DFT results

With r2SCAN+rVV10, we obtain for monolayer Al2Te3 in the α-In2Se3 structure (uniform polarization reversal at fixed lattice, starting with the fourfold metal below and sixfold above, s is the path length over all atoms) (remark: not checked against measurements) a height of the middle anion above the metals' mean at s = 0.28 Å of 0.42 angstrom, a height of the middle anion above the metals' mean at s = 0.56 Å of 0.40 angstrom, a height of the middle anion above the metals' mean at s = 0.84 Å of 0.37 angstrom, a height of the middle anion above the metals' mean at s = 1.14 Å of 0.32 angstrom, a height of the middle anion above the metals' mean at s = 1.44 Å of 0.27 angstrom and a height of the middle anion above the metals' mean at s = 1.75 Å of 0.20 angstrom.